Formula, Space group, Case, Functional, Remark, Calculated band gap [eV], experiment
orthorhombic Mo2Se8VZr, "Pmm2, #25", -, rVV10, -, 0.00, -
TiIr, P4/mmm, -0.8% uniaxial strain along [001], hybrid DFT (HSE06), -, 0.00, "unstrained TiIr (phase not stated): band gap 0 eV (a metal, no gap)"
tetragonal Au6TiZn, "P4/mmm, #123", -, hybrid DFT (HSE06), doubtful: it relaxed to a cell whose proportions differ from the given one's by over 8%, 0.00, -
monoclinic Ni6Rh3TaV2, "C2/m, #12", +4.5% biaxial strain parallel to (100), hybrid DFT (HSE06), -, 0.00, -
trigonal Au3C6CoN6, "P-31m, #162", -, DFT-PBEsol, doubtful: two programs disagree under PBEsol, 2.51, -
orthorhombic AgHg2InSe4, "Fmm2, #42", -, DFT (r2SCAN), -, 0.00, -
GaAl6P4As3, R3m, -, evGW0@r2SCAN, -, 2.29, -
Ta6Mo, I4/mmm, -, revTPSS, -, 0.00, -
orthorhombic BeCu2S4Si, "Aem2, #39", -, hybrid DFT (HSE06), -, 2.65, -
beta-GeO8P2Sr, -, -1.2% biaxial strain parallel to (001), hybrid DFT (HSE06), -, 6.66, -
tetragonal AlCo4Ti5, "P4/mmm, #123", -, PBEsol+SOC, -, 0.00, -
tetragonal Hg3S2Se, "P-4m2, #115", -, WC, -, 0.00, -